Simulation summary

## tetragonal AuCaGe2Zn [I-4m2]
r²SCAN results
electric field gradient (EFG) Vzz at gold nuclei: -9.53 ×10²¹ V/m²
(Vxx − Vyy)/Vzz at the Au site: 0.00

## monoclinic Cr3O8Rb [C2/m], at T = 300 K
r2SCAN+U results
frequency at 50% cumulative lattice thermal conductivity: 106 cm-1
frequency at 90% cumulative lattice thermal conductivity: 364 cm-1

## CoRhIr [P3m1]
r²SCAN results
electric field gradient (EFG) Vzz at iridium nuclei: 6.57 ×10²¹ V/m²
(Vxx − Vyy)/Vzz at the Ir site: 0.00
Ir quadrupolar coupling constant CQ (absolute value): 130 MHz
highest Ir NQR frequency: 64.8 MHz

## orthorhombic GeMn2Ni5 [Pbam]
r2SCAN + SOC results
μ_orb of Mn (spins ∥ c): 0.015 μ_B
Mn orbital magnetic moment (spin quantization axis along a): 0.016 μ_B

## alpha-YSF [P4/nmm], N on S's site
DD-RSH-CAM results
ε(+/2+) − Ev: 1.08 eV
Ec − ε(+/2+): 1.69 eV
ε(-/+) − Ev: 1.30 eV
Ec − ε(-/+): 1.47 eV

## AgMg2GaTe4 [I-42m]
r2SCAN+rVV10 and r2SCAN results
polaronic hole mass: 0.69 m0

## monoclinic sodium antimony disulfide
r²SCAN results
b-axis RMS displacement of Sb at 298 K: 0.120 Å

## orthorhombic AuCu4Mn [Pmmm]
r²SCAN results
(Vxx − Vyy)/Vzz at the Mn site: 0.14
electric field gradient (EFG) Vzz at gold nuclei: 9.93 ×10²¹ V/m²
(Vxx − Vyy)/Vzz at the Au site: 0.97

## Fe5Al4Si [P4/mmm]
r²SCAN results
mean Bader atomic volume of iron: 15.8 Å³
mean Bader atomic volume of aluminum: 8.0 Å³
mean Bader atomic volume of silicon: 9.8 Å³

## monoclinic La5Ru [C2/m]
r²SCAN results
electric field gradient (EFG) Vzz at ruthenium nuclei: -17.6 ×10²¹ V/m²
(Vxx − Vyy)/Vzz at the Ru site: 0.18
Ru quadrupolar coupling constant CQ (absolute value): 196 MHz
highest Ru NQR frequency: 58.4 MHz

## tetragonal BaTiO3 [P4mm], As on O's site, site 1b at 0.5 0.5 0.04, in the growth that favours it most
r2SCAN with HSE06 band edges results
remark: further charges may be stable; By its imaginary polar vibration the perfect crystal would distort at 0 K, and these numbers are for the undistorted form
defect formation energy ΔHD,q (q = +3, EF = EV): -2.56 eV
defect formation energy ΔHD,q (q = +2, EF = EV): -0.02 eV
defect formation energy ΔHD,q (q = +1, EF = EV): 2.23 eV
defect formation energy ΔHD,q (q = 0, EF = EV): 4.67 eV
defect formation energy ΔHD,q (q = -1, EF = EV): 7.06 eV

## β-AsLiSe2
r²SCAN results
√⟨u_a²⟩ of Li at 298 K: 0.185 Å
b-axis RMS displacement of Li at 298 K: 0.192 Å
Li c-axis RMS displacement at 298 K: 0.198 Å
√⟨u_a²⟩ of As at 298 K: 0.123 Å
b-axis RMS displacement of As at 298 K: 0.115 Å
As c-axis RMS displacement at 298 K: 0.115 Å